| Crystal | Symmetry | Case | Theory | Remark | Result |
|---|---|---|---|---|---|
| Cs₂AgAl₃Te₆ | C2/c, No. 15 | - | r2SCAN | - | B0 23 GPa |
| CdGa₃₆P₃₆S | R3, No. 146 | NSP calculation | r2SCANh | - | mass per unit volume 4.17 g cm⁻³ |
| RbDyP₂O₇ | P2₁/c, No. 14 | - | HSE06, on the structure from r2SCAN | - | ε∞ (HSE06) 2.39 |
| KYHf3CN4 | R3m | - | r2SCAN | - | ΔEf -1.55 eV/atom |
| Zr₂CoNiGeSb | R3m, No. 160 | (01-18) facet, NSP calculation | r2SCAN | may be polar | surface energy per unit area 2.06 J/m2 |
| La3Pd4 | R-3 | - | r2SCAN | - | ΔEf -0.86 eV/atom |
| CdZn₂TeIBr₃ | P3m1, No. 156 | - | r2SCAN | - | total magnetic moment per atom 0.00 μ_B/atom |
| LaBN₂ | P2₁, No. 4 | - | r2SCAN+rVV10 | - | modulus of elasticity in shear 59 GPa; elastic modulus 153 GPa |